DFT results

1. TiCoSi in Pnma: r²SCAN volume 12.9 Å³/atom
2. CaSiP₂ in I4̄2d, no. 122: diffusion Monte Carlo on cohesion (with LDA's fixed nodes) cohesive energy by diffusion Monte Carlo 4.10 eV per atom
3. TeF₆ in R3̄, no. 148: diffusion Monte Carlo on cohesion (with LDA's fixed nodes) cohesive energy by diffusion Monte Carlo 3.02 eV per atom
4. Tl2HgGeTe4 in I-42m: r2SCAN+rVV10 bulk modulus 27 GPa
5. AgBO₂ in Cc, no. 9: r²SCAN volume 14.3 Å³/atom
6. Zr₅H₈ in I4/m, no. 87: GGA-PBEsol density 5.80 g/cm³, energy above competing phases 18 meV/atom, states at Fermi level 0.28 per eV per atom
7. α-Ta2C in P-3m1: r²SCAN density 14.99 g/cm³, cohesive energy 8.54 eV/atom, states at Fermi level 0.21 per eV per atom; vs lab value: density = 15.1 g/cm³ (298 K); Ta2C (hexagonal): cohesive energy = 8.58 eV per atom (atomization energy from thermochemical data at 298 K)
8. CaSeO₃ in P2₁, no. 4: r²SCAN shear modulus 15 GPa, Young's modulus 37 GPa
9. ZrHfN in Pmn2₁, no. 31: r²SCAN shear modulus 104 GPa, Young's modulus 265 GPa
10. PdSr in Cmcm, no. 63: r2SCAN+rVV10 shear modulus 21 GPa, Young's modulus 55 GPa
11. Pd4TlAs3 in Imm2: r²SCAN net moment 0.00 μB/atom
12. monoclinic NbAlO₄: r²SCAN volume 11.8 Å³/atom
13. La2Fe2Co15 in R-3m: r²SCAN energy of formation -0.01 eV/atom
14. Rh₃NiHo₄ (111) in Pmmm, no. 47, treated as non-magnetic: r²SCAN work function 3.28 eV
15. Sn₂Sr₃O₇ in Cmcm, no. 63: HSE calculated band gap 4.09 eV
16. SnTi₃O₈ in P2, no. 3: r²SCAN bulk modulus 217 GPa
17. cubic BAs in F-43m, (110) surface: r²SCAN surface energy 1.60 J/m2
18. Co₄Ti₄Ge₇ in I4/mmm, no. 139: r²SCAN bulk modulus 173 GPa
19. kusachiite (CuBi₂O₄): r2SCAN+U density 8.57 g/cm³, energy above competing phases -29 meV/atom; vs lab value: density = 8.64 g/cm³ (kusachiite, X-ray density)
20. ZrFe₂O₅ in Cmcm, no. 63: r2SCAN+U net moment 0.00 μB/atom
21. CdFe₂ in Fd3̄m, no. 227: r²SCAN net moment 1.78 μB/atom
22. Sn₃Ni₃Li₄Sb₂O₁₆ in Cm, no. 8: r2SCAN+U largest atomic moment 1.68 μB, magnetisation 0.00 T, lead of parallel spins over the best other order -4 meV per magnetic atom
23. MnSiB in P21/m: r²SCAN energy of formation -0.22 eV/atom
24. C₆H₅OF in P2₁, no. 4: HSE06+D3 calculated band gap 4.97 eV